Computed values

| compound | symmetry | system | functional | remark | result |
|---|---|---|---|---|---|
| AgAuPd(100) surface | C2 | 9.2 Å thick film | r2SCAN+SOC | doubtful | density of electronic states g(E) within roughly 0.2 eV on either side of the Fermi level 0.343 states/eV per atom |
| Pd₉TiMg₂ | P4/mmm | - | AM05 | - | density of electronic states g(E) within roughly 0.4 eV on either side of the Fermi level 0.850 states/eV per atom |
| CeTeCl | P4/nmm | - | LDA | doubtful: it includes the strain energy of another functional's geometry | formation energy from the elements -1.81 eV atom⁻¹ |
| orthorhombic platinum silicide | Pnma | substitutional lead on the silicon site, Pb doping level: 25% | PBEsol | - | cell length a 5.839 angstrom; lattice constant b 3.659 angstrom; unit cell dimension c 6.250 angstrom; mean dopant-site bond length (CN = 8) 2.889 angstrom; per-atom volume change ΔV/V_0 12.07 % |
| AlInCu₂S₄(100) surface | I-42m | 13.5 Å thick film | WC | - | CBM depth below vacuum 3.97 eV |
| FrAuSe | Cmcm | (100) surface, 14.6 Å film | HSE06 | - | CBM depth below vacuum 2.22 eV |
| Hf3VC4 | Pm-3m | - | r2SCAN+SOC | - | density of electronic states g(E) within roughly 0.4 eV on either side of the Fermi level 0.334 states/eV per atom |
| ZrHfS₃Te | P2/m | substitutional scandium on the hafnium site (4-fold site), 1 of 4 replaced | r2SCAN+D3(BJ) | - | substitutional energy -0.20 eV |
| SnV(001) surface | I4/mmm | 22.3 Å thick film | BLYP | - | workfunction 3.90 eV |
| LaAlGe2 | Cmcm | (001) surface, 9.4 Å film | LDA | doubtful | density of electronic states g(E) within roughly 0.2 eV on either side of the Fermi level 0.299 states/eV per atom |
| NbS₂ (niobium disulfide) | P-6m2 | substitutional phosphorus on the sulfur site (site 3 of 4), 1 of 24 replaced | HSE06+D3(BJ) | doubtful: the cell isn't fully relaxed | density of electronic states g(E) within roughly 0.4 eV on either side of the Fermi level 0.555 states/eV per atom |
| Ni₄CaSb₂(100) surface | P4₂/mnm | 7.5 Å thick film | PBEsol | - | density of electronic states g(E) within roughly 0.2 eV on either side of the Fermi level 0.814 states/eV per atom |